Calculated properties

| formula | system | functional | remark | SAM formation energy per molecule vs the unfunctionalized surface and gas-phase precursor (negative if exothermic) [eV] |
|---|---|---|---|---|
| clean Cu(111) | ordered monolayer of the sulfonic acid C10H5F17O3S (R-SO3H → RSO3* + ½ H2, R = 1H,1H,2H,2H-perfluorodecyl), surface density 3.64 molecules per nm², 2 in each cell | optB88-vdW on rev-vdW-DF2 geometries | not checked against measurements | -2.35 |